[PBEsol+SOC] Au₅PbGe (P4/mmm, tetragonal): computed band-gap energy = 0.00 eV
[SCAN] SnSi₅C₆ (P4̄m2, tetragonal) (remark: doubtful): effective mass of electrons = 0.29 m_e